Simulation summary

Formula & Case & Method & Remark & Binding energy (positive if bound) relative to a free SH radical, charge 0 before and after [eV] & SH dissociation energy to the free SH radical, Fermi level at the valence-band edge of Si0.5Ge0.5 [eV] & Binding energy (positive if bound) relative to a free SH radical, Fermi level at mid-gap of Si0.5Ge0.5 [eV] & SH binding energy (positive = bound), free-radical reference, Fermi level at the bottom of the Si0.5Ge0.5 conduction band [eV] \\
\hline
a Si dangling bond (backed by one Ge, one O and one Si) with added SH near the interface of HfO2/SiO2 on Si0.5Ge0.5(001) strained to Si & 0.6 Å into the Si0.5Ge0.5 from interface 1, the upper (001) face of Si0.5Ge0.5 against SiO2 & HSE06 & one site in one model; the site was built around H, so may be tight; a lower structure may be missing; not checked against measurements & 2.76 & 2.76 & 2.76 & 2.76 \\